crystal  system  theory  remark  E_HOMO − E_HOMO(polar Pca2_1 film), anion-aligned [eV]  CBM relative to the polar Pca21 film's CBM, anion-aligned [eV]
tetragonal (P42/nmc) HfO2  clamped to the polar phase's (011) plane at -1% biaxial strain, in its own lowest orientation  HSE06 on r2SCAN+rVV10 geometries  not checked against measurements; the tetragonal cell is distorted, and is tetragonal only on average  -0.11  -0.47